Calculated properties

PdNiAuIn (Pmmm), (001)-plane biaxial strain: -3%, cell clamped out of plane by HSE06 -> lowest optical phonon at the zone centre (negative if imaginary) 102.1 cm⁻¹
MgGd3O (R-3m) by r2SCAN -> net moment 0.0 μB per atom
Ba2Cd2Au4ZnCu (C222), on the lattice of Ba2Cd2Au4ZnAg by PET-MAD-S 1.6 (machine-learned potential) -> lowest optical phonon at the zone centre (negative if imaginary) 29.46 cm⁻¹
YAuAg (Cmcm) by HSE06 -> density of states within about 0.2 eV of the Fermi level 0.488 states/eV per atom
GaBP2 (P3m1), +1% uniaxial strain along [1-100] by r2SCAN (remark: without LO-TO splitting) -> top optical phonon 713 cm⁻¹
Ga2Al2As3Sb (C2) by GFN1-xTB (tight binding) -> elastic Debye temperature 266.7 K
Pb6S2TeSe3 (Cm) by PET-OMat-S (machine-learned potential) -> energy of formation -0.5 eV per atom
In2TaNbO8 (P2), +0.75% biaxial strain in the (010) plane by N12-SX -> theoretical smallest direct gap 5.260 eV
Cs3FI2 (P-3m1), same cell size and shape as Cs3FBr2 by DD-r²SCANH -> theoretical band gap 6.5 eV
Ti2Au (I4/mmm) by HSE06 -> theoretical band gap 0.0 eV
ScSiSe3 (R-3) by MS2 -> theoretical band gap 1.5 eV
Nb4Co3Ir (I4/mmm), -4.5% uniaxial strain along [110] by PBEsol -> density of states within about 0.2 eV of the Fermi level 0.945 states/eV per atom, energy relative to the unstrained cell 7.565 meV/atom, uniaxial stress, positive in tension -3.457 GPa
Pd2CuIn (P4/mmm) by r2SCAN (remark: without LO-TO splitting) -> top optical phonon 204 cm⁻¹
LaIrGa3 (I4mm) by SCAN -> theoretical band gap 0.0 eV
AgZnGaTe3 (P1) by PBEsol (remark: doubtful: the gap is so narrow that the bands may be crossed or inverted) -> theoretical band gap 0.1 eV
barium hafnium sulfide (R-3c) by r²SCAN+D3(BJ)-ATM -> mean electronic relative permittivity 7.742, long-wavelength refractive index (mean over directions) 2.783